rev-vdW-DF2 run on hydroxylated m-HfO₂(1̄11) surface (OH coverage: 2.3 nm⁻² terminal, 2.3 nm⁻² bridging), band of the torsion of OH bonded to Hf (the lower in wavenumber of 2 such; one mode per cell) at the reacting site after the step O-H* + HfI4 → O-HfI3* + HI, 1.3 nm² surface cell (remark: not checked against measurements; the product may have lower forms; less sure, as it couples to atoms that were held) finished: absolute IR intensity A per cell (E-field perpendicular to the surface) = 3.6 km/mol